r2SCAN+rVV10 gives an unsupported (001) nanosheet comprising 6 cationic layers of t-ZrO$_{2}$ (P42/nmc) (1 O replaced with 1 NH per face per 26 Å² surface unit cell, indices based on a 3.6 × 3.6 × 5.2 Å unit cell) (remark: not checked against measurements; the bare film is only metastable; sensitive to the arrangement of H) an ionization energy shift with respect to the bare film (referenced to the bulk band edge, average of both faces) of -0.99 eV. RPBE on r2SCAN+rVV10 geometries predicts that one Sc atom on suspended single-layer 1T-PtS$_{2}$ with a closest-spaced pair of V_S, one per face (remark: not checked against measurements; the empty opening is metastable; a trap on the path costs more to leave; leaving the opening costs more) has an energy barrier for passing through the monolayer from the landing site of 0.54 eV. binary-encounter-Bethe (BEB) theory on G0W0 levels//ωB97X-D3(BJ) gives gaseous SiCl3(iPr-amd) (name: trichloro(N,N'-diisopropylacetamidinato)silane) (remark: this method missed its lab check) a total electron ionization (EI) cross-section maximum of 39.7 Å². HSE06 gives an aluminum–tungsten defect pair (Al$_{\mathrm{Hf}}$–W$_{\mathrm{Hf}}$) in monoclinic HfO$_{2}$ (charge -1, spin 1, about C1 symmetry, nucleus: O with 2 Hf at 2.04 to 2.11 Å and 1 W at 2.08 Å, 2.08 Å from the atom with the most spin) a Fermi contact hyperfine coupling a$_{iso}$ of ¹⁷O of 1.97 MHz, a uniaxial hyperfine constant b of the oxygen-17 nucleus (A∥ = a + 2b) of -2.97 MHz, a ¹⁷O nuclear quadrupole coupling e²Qq/h of -2.84 MHz, an asymmetry parameter η of 0.33, a net unpaired spin inside the atomic Voronoi polyhedron of 0.080 electrons and a p contribution to the site's PAW-sphere spin magnetisation of 0.023 electrons. r2SCAN gives an added Ir atom in a-GeO$_{2}$ (net charge +3, Fermi energy at midgap, cell average over ground-state sites) (remark: not checked against measurements; a learned potential made the glass) a solution energy referenced to bulk Ir of 5.03 eV and a solution energy relative to an isolated Ir atom of -2.07 eV. r2SCAN gives cleavage through a sheet of Ir on Ru sites in the (0001) plane of Ru (P63/mmc) (3.95 Ir per nm² or 1 per 4 primitive cells of the plane, neutral cell, cut between atomic planes 2.13 Å apart, with Ir in the crystal before cleaving) (remark: estimated from the stress that remains) an expansion perpendicular to the sheet of 0.01 Å. HISS gives an O vacancy with added 2 F near the interface of Al2O3 on 4H-SiC(0001) (0.8 Å into the amorphous Al2O3 from interface 1, the Si face, (0001), of 4H-SiC against Al2O3) (remark: one site in one model; a lower structure may be missing; includes a wider rearrangement of the stack; not checked against measurements) a binding energy (positive if bound) relative to 2 free F atoms (Fermi level at the VBM of 4H-SiC) of 8.25 eV. rev-vdW-DF2 predicts that H/TaSi$_{2}$(10$\bar{1}$2) (adatom, Si-terminated surface, preadsorbed N(CH$_{3}$)$_{2}$ at 3.9 nm⁻²) (1.53 nm² of surface per periodic cell) (remark: this method missed its lab check on clean surfaces; the surface itself rearranges) has a reaction energy of formation from gaseous H$_{2}$ of -0.40 eV and a ΔE$_{ads}$ relative to the clean surface (positive = weaker adsorption) of -0.04 eV. DD-PBE0 on HSE06 geometries gives Hf on Ge's site in α-quartz GeO2 (P3121) (charge +1, spin 1/2, about C1 symmetry, nucleus: Ge with 4 O at 1.71 to 1.85 Å, 1.85 Å from the atom with the most spin) (remark: the isotropic part lacks core polarization) an isotropic hyperfine coupling A$_{iso}$ of the ⁷³Ge nucleus of 11.4 MHz and a ⁷³Ge anisotropic hf coupling A$_{aniso}$ (A∥ = A$_{iso}$ + 2A_aniso) of 0.41 MHz. ωB97M-V/C-PCM//B3LYP-D4 predicts that the wet-etch step in which aqueous HF$_{2}$⁻ breaks the W-O bond of the WO$_{3}$ cluster model WO$_{2}$(OH)-OWO$_{2}$OH (1 M etchant, 2 more waters treated explicitly, bond from the metal to the incoming group forms first) (remark: this method missed its lab check; rough, as its top isn't a saddle; the metal has fewer neighbors than in many solids, so may react far more easily than its film; the metal may hold too few waters; ωB97M-V's barriers on metals are below measured ones; forms with a further bridge, which can be much lower, were left out) has an activation free energy at 25 °C (largest rise from the reactants or any earlier minimum) of 39.7 kJ mol⁻¹ and a log10 of the reaction rate per bond in 1/s from the Eyring equation at 25 °C with 1 M etchant of 5.8. r2SCAN gives an O atom (bonded to 2 In, 1 Ga and 1 Zn; 2.99 Å from the defect) at an O vacancy with one H 3.1 Å away (charge -1; as H on metal; the missing O was bonded to 1 In, 1 Ga and 2 Zn; the metals nearest to the vacant site are In at 1.7 Å, In at 2.1 Å, Zn at 2.2 Å, Ga at 2.7 Å and Zn at 3.2 Å) in amorphous multicomponent oxide with In, Ga and Zn cations in a mole ratio of 1:1:2 (remark: not checked against measurements; a learned potential made the glass; metals trap two of the electrons, and in HSE06 such forms are almost never as stable as charge +1; includes a lasting rearrangement of the glass; without the cell's charged background, about 0.2 eV higher per unit of positive charge; with the core hole its sign may differ) an initial-state O 1s core-level shift (CLS) from the mean O binding energy in the defect-free film of 0.07 eV and an initial-state O 1s core-level binding energy shift relative to the same atom in the defect-free structure of 0.29 eV. r2SCAN predicts that an O vacancy near the interface of monoclinic ZrO$_{2}$(001) on amorphous SiO$_{2}$ (0.2 Å into the monoclinic ZrO2 from interface 1, total charge 0, reaction: the O vacancy + H2 → 2 H on its cations) (remark: one path at one site in one model; only H's modes are counted; not checked against measurements) has a ΔZPE of the forward barrier for H of 0.055 eV, a zero-point vibrational energy (ZPVE) correction to the forward barrier height, deuterium case of 0.039 eV, a zero-point contribution to the barrier of the back reaction with hydrogen of -0.056 eV, a ΔE$_{ZPE}$,rev (D) of -0.040 eV, a ZPE correction to the reaction energy (H) of 0.111 eV and a reaction-energy shift from zero-point motion for ²H of 0.078 eV. r2SCAN+rVV10 gives the reaction Br* + H* → HBr(g) (recombinative desorption) at two top atoms that face each other across a trough (Si-Br and Si-H) on Si(110) surface with its remaining dangling bonds terminated by H (cell cross-section 1.25 nm² parallel to the surface) (remark: this method missed its lab check on barriers; no saddle was found) an activation energy of 3.17 eV. ωB97M-V//ωB97X-D3(BJ) predicts that the metathesis reaction SiHCl$_{3}$ + BBr$_{3}$ → SiBrCl$_{3}$ + BHBr$_{2}$ in the gas phase (remark: not checked against measurements) has a ΔH$_{r}$(T = 298 K) of -19.0 kJ mol⁻¹, a Gibbs free energy of reaction at 100 °C and 1 bar of -21.5 kJ mol⁻¹, a Gibbs free energy of reaction at 200 °C and 1 bar of -22.1 kJ mol⁻¹, a Gibbs free energy of reaction at 300 °C and 1 bar of -22.7 kJ mol⁻¹ and a Gibbs free energy of reaction at 400 °C and 1 bar of -23.3 kJ mol⁻¹. HSE06 predicts that an yttrium–hydrogen defect pair (Y$_{\mathrm{Zr}}$–H$_{\mathrm{i}}$) in ordered Hf$_{0.5}$Zr$_{0.5}$O$_{2}$ (Pc) (net spin moment: 0 μB for charge 0, 1 μB for charge -1) (remark: one charge is never the lowest (negative U); such energies were too low in their lab check) has an E$_{abs}$ for electron photoemission to the conduction band from q = -1 (vertical) of 1.38 eV. RPBE on r2SCAN geometries gives vacancy-mediated silver diffusion in hexagonal Ta$_{2}$AlC (P6$_{3}$/mmc) (replacing aluminum, with an aluminum-site vacancy as its partner) (remark: not checked against measurements; activation energies built on it missed their lab check) an E$_{m}$ in the (001) plane of 0.64 eV and an E$_{saddle}$,max (solute hops) − E$_{min}$ (solute–vacancy pair) of 0.58 eV. HSE06 gives palladium substituting for boron in cubic BAs (F$\bar{4}$3m) an E$_{ZPL}$ (hole capture, initial charge -1) of 1.15 eV. PBEsol predicts that Sb randomly substituted for Cu in cubic Cu (Fm$\bar{3}$m) (2.9 defects per 100 lattice sites) has a root mean square deviation (RMSD) of atomic positions from the lattice sites of 0.08 Å and a maximum principal strain of any cell against the equal-volume ideal crystal, uncertainty up to 2 percentage points of 0.2 %. PBEsol on HSE06 geometries gives a calcium–hydrogen defect pair (Ca$_{\mathrm{Al}}$–H$_{\mathrm{i}}$) in w-AlN (charge +1, spin 1/2, about C1 symmetry, nucleus: Ca with 5 N at 2.17 to 2.86 Å, part of the defect, 2.24 Å from the atom with the most spin) a C$_{Q}$(⁴³Ca) of -2.84 MHz and a net unpaired spin inside the atomic Voronoi polyhedron of 0.047 electrons. transition-state theory on r2SCAN+rVV10 predicts that an isolated Pd adatom on 2 ML of pseudomorphic Pd on W(110) (remark: not checked against measurements; the added element's arrangement is assumed) has a rate constant k$_{hop}$(25 °C) per path, easiest direction of 32000 s⁻¹, a rate constant k$_{hop}$(100 °C) per path, easiest direction of 1.3e+06 s⁻¹, a rate constant k$_{hop}$(250 °C) per path, easiest direction of 8.4e+07 s⁻¹ and a rate constant k$_{hop}$(400 °C) per path, easiest direction of 8.5e+08 s⁻¹. r2SCAN ΔSCF on r2SCAN+rVV10 geometries predicts that a Si atom (in C3H9Si; bonded to 3 C, and to O of the surface) of reacted SiMe3(NMe2) (split into C3H9Si (on O) and C3H9N (with CH3 from the slab, with no bond to the surface)) on (101) surface of α-cristobalite SiO$_{2}$ with OCH$_{3}$ at a coverage of 4.9 nm⁻² (adsorbed at a surface density of 0.61 × 10¹⁴ per cm²) (remark: its lab check passed, but had no case like this; other products may be lower) has a binding energy E$_{b}$ of the silicon 2p3/2 level with respect to the vacuum level of the surface without adsorbates (calibrated to one measured line) of 105.54 eV, a XPS chemical shift of Si 2p3/2 from the substrate component of -2.07 eV, an initial-state contribution to the Si 2p3/2 core-level shift relative to the substrate peak of -1.73 eV and a relaxation contribution to the Si 2p3/2 chemical shift with respect to the substrate peak of -0.34 eV. rev-vdW-DF2 gives the band of the C-H stretch of CH bonded to two C and Ru (the higher in wavenumber of 2 such; 6 modes per cell) at the reacting site after the step Ru(EtCp)2 → C14H17Ru* + H* (Ru(EtCp)2 dissociates at a C-H bond of an ethyl's CH3) on clean Ir(111) surface (cell covering 1.0 square nanometres) (remark: not checked against measurements; the product may have lower forms) an IR band intensity per simulation cell (electric field along the surface normal) of 6.3 km/mol. HSE06 on r2SCAN geometries gives a Ga atom (bonded to 5 O at 1.88 to 2.02 Å) in amorphous Ga2O3 (defect-free, quenched sample 8) (remark: such values missed their lab check; a learned potential made the glass; the sign means little, as η is near 1) a ⁷¹Ga quadrupolar coupling constant C_Q of 12.9 MHz. LAK on r2SCAN geometries gives a Zn atom (bonded to 5 O; to 4 O without the defect; 2.42 Å from the defect) at interstitial H (charge -1; as a hydroxyl; nearest metals Zn at 2.2 Å, Zn at 2.4 Å, Zn at 2.4 Å, Zn at 2.5 Å and Zn at 2.6 Å) in amorphous Ga-Zn oxide (Ga:Zn = 1:2) (remark: such values missed their lab check; a learned potential made the glass; metals trap two of the electrons, and in HSE06 such forms are almost never as stable as charge +1; includes a lasting rearrangement of the glass) a ⁶⁷Zn NQCC (C_Q) of 16.7 MHz. HSE06 ΔSCF on r2SCAN geometries predicts that a gallium–nitrogen defect pair (Ga$_{\mathrm{Si}}$–N$_{\mathrm{C}}$) in 4H-SiC (4H polytype, charge 0, on the Si site with 4 C at 1.89 to 1.90 Å and the C site with 4 Si at 1.88 to 1.90 Å, atom: Ga with 3 C at 1.97 Å and 1 N at 2.09 Å, part of the defect) (remark: such values missed their lab check, which had only other elements) has a Ga 2p binding energy minus that of gallium substituting for silicon in charge state -1 of 0.97 eV. binary-encounter-Bethe (BEB) theory on G0W0 levels//ωB97X-D3(BJ) gives gaseous VO2Cl (name: chlorodioxovanadium) (remark: not checked against measurements) a total electron ionization (EI) cross-section maximum of 9.51 Å² and a position of the maximum in the electron ionisation cross-section of 88 eV. r2SCAN gives a chlorine interstitial defect in hexagonal Hf (P6$_{3}$/mmc) (energetically preferred site, Cl with 6 neighboring Hf) a smallest ħω of the three localized Cl modes in a rigid host lattice of 42 meV, a second-lowest of the three local vibrational mode energies of Cl (host atoms fixed) of 42 meV and a highest vibrational mode energy ħω of Cl (host atoms fixed) of 44 meV. rev-vdW-DF2 gives an ordered monolayer of the carboxylic acid C13H10O2 (R-COOH → RCOO* + H*, R = biphenyl-4-yl, H* on a surface anion) on clean (10$\bar{1}$0) facet of GaN (1-molecule cell, 3.04 molecules/nm²) (remark: this kind of calculation missed its lab check; such tilts were far too large) an angle between the chain axis and the surface normal of 48 degrees. DD-r2SCAN gives a lithium–silicon defect pair (Li$_{\mathrm{Zn}}$–Si$_{\mathrm{Ga}}$) in monoclinic InGaZnO$_{4}$ (P2/m) (ordered cations, spin moment of 1 μB in the +1 charge state and 0 μB in the 0 charge state) (remark: such barriers missed their lab check, and real ones can be far lower) a classical barrier to electron trapping by the defect in charge state +1, from configuration-coordinate curves of 0.59 eV. r2SCAN+rVV10 predicts that the reaction Zn-O + HF → Zn-F + H-O of one molecule with one Zn-O bond in amorphous Zn2SiO4 (at one 2.05 Å bond picked as typical, with the attacked Zn bonded to 4 O, and the leaving O to 1 Si and 2 Zn at angles of 104° and 116° to the bond, at the transition state) (remark: a learned potential made the glass; other bonds change too) has a r(Zn_attacked–O_leaving) of 2.43 Å, a d(Zn–F) between the attacked atom and the F from the molecule of 2.12 Å, a F–H distance (F from the molecule, H the transferred atom) of 1.52 Å and a distance between the leaving-group oxygen and the transferring hydrogen of 1.01 Å. LC-ωPBE-D3(BJ)/SMD//B3LYP-D4 with no outer waters predicts that the aqueous conversion of [V(C6H5O7)(H2O)3] (octahedral, triplet, ligand bound by 1 alcohol O and 2 carboxyl O, protonated at carboxyl O) to [V(C6H5O7)(H2O)4] (capped trigonal prismatic, triplet, ligand bound by 1 alcohol O and 2 carboxyl O, protonated at carboxyl O) (balanced by liquid water; ligand, in any protonation state: citrate) (remark: not checked against measurements) has a standard-state Gibbs free energy change (25 °C) of 39.5 kJ mol⁻¹. r2SCAN on HSE06 geometries predicts that a silicon–vacancy defect pair (Si$_{\mathrm{Y}}$–V$_{\mathrm{Y}}$) in C-type Y$_{2}$O$_{3}$ (charge -1, spin 1/2, on the Y site with 6 O at a mean 2.28 Å and the Y site with 6 O at a mean 2.28 Å, about C1 symmetry, nucleus: Y with 6 O at 2.24 to 2.35 Å, 5.32 Å from the atom with the most spin) (remark: this charge is never the stable one) has a net unpaired spin inside the atomic Voronoi polyhedron of 0.001 electrons.